DFT results

formula; case; functional; remark; net spin on all the Cl atoms [electrons]; net spin on all the La atoms [electrons]; net spin on all the O atoms [electrons]; net spin on all the Zr atoms [electrons]
monoclinic ZrO2; La-for-Zr substitution paired with a Cl-for-O substitution, charge +1, spin 1/2, on the O site with 3 Zr at a mean 2.09 Å, about C1 symmetry; PBEsol on HSE06 geometries; this charge is never the stable one; 0.18; 0.00; 0.83; -0.01